Simulation summary

Within r2SCAN+D3(BJ), the neutral S vacancy (VS) (6-fold site) in Bi$_{3}$TeS$_{2}$ in P$\bar{3}$m1, No. 164 (cell size N$_{atoms}$ = 48) is found to have an average nearest-neighbor outward relaxation at the defect site of -0.096 Å and a displacement d$_{max}$ of the most displaced host atom of 0.250 Å. Within r2SCAN, the neutral Al vacancy (Vac$_\text{Al}$) in Al$_{2}$VTi in P4/mmm, No. 123 (cell size N$_{atoms}$ = 36) is found to have an average nearest-neighbor outward relaxation at the defect site of -0.021 Å and a displacement d$_{max}$ of the most displaced host atom of 0.043 Å. Within r2SCAN, the neutral P vacancy (VP) (site 2 of 2) in ordered AlP$_{0.4}$Sb$_{0.6}$ in R3m, No. 160 (cell size N$_{atoms}$ = 70) is found to have an average nearest-neighbor outward relaxation at the defect site of -0.444 Å and a displacement d$_{max}$ of the most displaced host atom of 1.858 Å. The neutral Ge vacancy (VGe) in copper germanide in P6$_{3}$/mmc, No. 194 (cell size N$_{atoms}$ = 24) was studied in r2SCAN, where its average nearest-neighbor outward relaxation at the defect site equals -0.028 Å and its displacement d$_{max}$ of the most displaced host atom equals 0.075 Å.